Ir3PtMn [#160], under 2.5 GPa pressure | r²SCAN (remark: doubtful) | average volume per atom: 14.3 Å³ per atom